First-principles data

crystal  symmetry  case  method  remark  result
4H-SiC  P63mc  Si on C's site next to vanadium (V, which isn't a vacancy) on Si's site, 4H polytype, charge 0, spin 1/2, on the quasi-cubic site of C and the quasi-cubic site of Si, about C1 symmetry, nucleus: C with 3 Si at 1.85 to 1.86 Å and 1 V at 1.99 Å, 1.99 Å from the atom with the most spin  PBEsol on HSE06 geometries  -  isotropic HFCC for ¹³C -9.25 MHz; anisotropic ¹³C HFC A_aniso (A∥ = A_iso + 2A_aniso) 3.19 MHz; integrated spin magnetization in the atom's Voronoi volume 0.028 electrons
transition state of the gas-phase abstraction Cu(Me-amd) + Cl → Cu(CH3NC(CH2)NCH3) + HCl  -  doublet path; Me-amd: N,N'-dimethylacetamidinate  ωB97X-D3(BJ)  -  absolute frequency of the imaginary mode 1073 cm^-1; length of the additional C-Cl bond between the two reactants 2.83 Å; MBO(C–Cl) for the additional bond between reactants 1 and 2 0.13; sum of Hirshfeld atomic charges Σq over the fragment from reactant 1 0.19 e; net spin population on the first reactant fragment 0.60
gas-phase dissociative ionization e⁻ + MgCpCl → MgCp⁺ + Cl + 2 e⁻  -  -  PBE0-D3(BJ)//ωB97X-D3(BJ)  not checked against measurements  E_th (thermochemical, 0 K) 11.40 eV
baddeleyite-type hafnium oxide  -  N-Nb pair (N_O–Nb_Hf), charge -1, spin 1/2, on the O site with 4 Hf at a mean 2.20 Å, about C1 symmetry, nucleus: O with 2 Hf at 2.01 to 2.14 Å and 1 Nb at 2.05 Å, 2.05 Å from the atom with the most spin  HSE06  -  ¹⁷O Fermi contact term 2.84 MHz; uniaxial hyperfine constant b of the oxygen-17 nucleus (A∥ = a + 2b) -4.21 MHz; integrated spin magnetization in the atom's Voronoi volume 0.037 electrons; net p-electron spin within the atom's projector augmented-wave sphere 0.008 electrons